- rutile SnO₂, Rh on the Sn site, charge +1, spin 1, about D2h symmetry, nucleus: Sn with 6 O at 2.06 to 2.08 Å, 5.87 Å from the atom with the most spin, mean of 4 alike: HSE06 hybrid DFT (remark: the isotropic part lacks core polarization) isotropic ¹¹⁹Sn hyperfine coupling a 4.52 MHz, axial ¹¹⁹Sn hyperfine coupling b (A∥ = a + 2b) -0.36 MHz